Computed values

SnCoLaN (P4/nmm) | GGA-PBEsol | unit-cell parameter a 3.856 Å | c-axis lattice parameter 9.485 Å | mass density 7.782 g cm⁻³ | ⟨d$_{NN}$⟩ 2.284 Å | mean bond length at the Co site for 8-fold coordination 2.589 Å
BaCuAuP4 (Fdd2) | MACE-MPA-0 (machine-learned potential) | volume 22.5 Å^3/atom
BaSrPtO3 (C2/m) | GGA-PBEsol | lowest zone-center optical phonon frequency (negative if imaginary) 74.74 1/cm
mitrofanovite Pt$_{3}$Te$_{4}$, Zr substitutional on Pt (next to 3 Pt and 3 Te), 1/12 substitution | HSE | energy of substitution -0.78 eV